DFT results

Q: What does DFT (PBEsol) give for CoAgCu (Imm2, No. 44) (at 3 gigapascals)?
A: The density of states within about 0.2 eV of the Fermi level is 1.364 states/eV per atom, the mean Fermi velocity is 2.213 10⁵ m/s, the spin polarisation near the Fermi level is -78.23 % and the largest spin moment on one atom is 1.669 μB.